{"compound": "hexagonal TmMn6Ga2Sn4", "space_group": "P6/mmm, No. 191", "method": "r2SCAN", "magnitude of e²qQ/h at the Ga site [MHz]": 35.3, "position of the highest-frequency peak in the gallium NQR spectrum [MHz]": 18.1}
{"compound": "rhombohedral YBiNi2O6", "space_group": "R3, No. 146", "method": "r2SCAN+U", "electric field gradient (EFG) Vzz at yttrium nuclei [×10²¹ V/m²]": 7.06, "electric field gradient asymmetry η at the yttrium nucleus": 0.00, "electric field gradient (EFG) Vzz at bismuth nuclei [×10²¹ V/m²]": 7.01, "electric field gradient asymmetry η at the bismuth nucleus": 0.00, "magnitude of e²qQ/h at the Bi site [MHz]": 71.5, "position of the highest-frequency peak in the bismuth NQR spectrum [MHz]": 11.9}
{"compound": "NpO2Br", "space_group": "P21/m", "method": "r2SCAN+rVV10 shifted to the HSE06 gap", "refractive index n at 24° from [100] (λ = 589 nm)": 2.37, "index of refraction at 589 nm for light polarized 35° from the c-axis": 2.44, "n (E ∥ b, λ = 589 nm)": 2.62}
{"compound": "tetragonal AcRuOsSi2", "space_group": "I-4m2, No. 119", "method": "r2SCAN", "number of electrons in occupied 6d states per Ac atom": 2.2, "EF-referenced center of mass of the occupied Ac 6d partial DOS [eV]": -3.24, "number of electrons in occupied 5f states per Ac atom": 0.5, "EF-referenced center of mass of the occupied Ac 5f partial DOS [eV]": -3.30, "number of electrons in occupied 4d states per Ru atom": 7.5, "EF-referenced center of mass of the occupied Ru 4d partial DOS [eV]": -2.45}
{"compound": "cubic Cu3ZrTe4", "space_group": "P-43m, No. 215", "method": "r2SCAN+rVV10", "shortest Cu–Te bond length [Å]": 2.63, "shortest Zr–Te bond length [Å]": 2.75}
{"compound": "Zr3Fe4As4", "space_group": "Pm", "method": "r2SCAN", "maximum sphere-projected spin moment [μ_B]": 2.67}
{"compound": "monoclinic Rb2K3OsO6", "space_group": "C2/m, No. 12", "method": "HSE06", "largest magnitude of the magnetisation integrated over one Os-centred atomic sphere [μ_B]": 0.42}
{"compound": "tetragonal BaSrS2", "space_group": "P4/nmm, No. 129", "method": "r2SCAN+rVV10", "ΔHf [eV atom⁻¹]": -2.4}
{"compound": "SrPdAl6", "space_group": "P4/mmm", "method": "r2SCAN", "magnitude of e²qQ/h at the Pd site [MHz]": 40.6, "position of the highest-frequency peak in the palladium NQR spectrum [MHz]": 12.2}
{"compound": "trigonal Sr10O(PO4)6", "space_group": "P3, No. 143", "method": "r2SCAN", "ρ_calc [g cm⁻³]": 4.06}
{"compound": "tetragonal Ta4FeCu", "space_group": "P4/mcc, No. 124", "method": "r2SCAN+SOC", "MAE/V [MJ/m³]": -6.75, "magneto-crystalline anisotropy energy E_MCA [meV per magnetic atom]": -4.0}
{"compound": "monoclinic SrTh(PO4)2", "space_group": "C2, No. 5", "method": "r2SCAN shifted to the HSE06 gap", "refractive index in the long-wavelength limit": 1.69, "optical dielectric constant": 2.87, "refractive index at 589 nm": 1.71, "zero-frequency electronic birefringence Δn(0)": 0.047, "birefringence (λ = 589 nm)": 0.049, "Abbe number": 70}